Calculated properties

Within DFT (r2SCAN), an O atom (bonded to 1 In, 1 Ga and 1 Zn; 3.22 Å from the defect) at an O vacancy holding one H (charge -1; as H on metal; the missing O was bonded to 1 In and 2 Ga; nearest metals Ga at 1.6 Å, Ga at 1.8 Å, In at 2.3 Å, Zn at 3.2 Å and Zn at 3.2 Å) in low-density non-crystalline InGaZnO4 (mass density 4.75 g/cm³) (remark: not checked against measurements; a learned potential made the glass; metals trap two of the electrons, and in HSE06 such forms are almost never as stable as charge +1; without the cell's charged background, about 0.2 eV higher per unit of positive charge; with the core hole its sign may differ) is found to have an initial-state O 1s core-level binding energy shift relative to the O average in the defect-free film of 0.26 eV and an initial-state O 1s core-level binding energy shift relative to the same atom in the defect-free structure of -0.17 eV.

An O atom (bonded to 2 In and 1 Ga; to 2 In and 2 Ga without the defect; 3.82 Å from the defect) at an O vacancy (charge +2; the missing O was bonded to 1 In, 2 Ga and 1 Zn; nearest metals Ga at 2.1 Å, Ga at 2.2 Å, In at 2.7 Å, Ga at 3.0 Å and Zn at 3.1 Å) in a-In–Ga–Zn–O with cation ratio In:Ga:Zn = 2:1:1 was studied in DFT (r2SCAN) (remark: not checked against measurements; a learned potential made the glass; includes a lasting rearrangement of the glass; without the cell's charged background, about 0.2 eV higher per unit of positive charge; with the core hole its sign may differ), where its initial-state O 1s core-level binding energy shift relative to the O average in the defect-free film equals -0.32 eV and its initial-state O 1s core-level binding energy shift relative to the same atom in the defect-free structure equals -0.21 eV.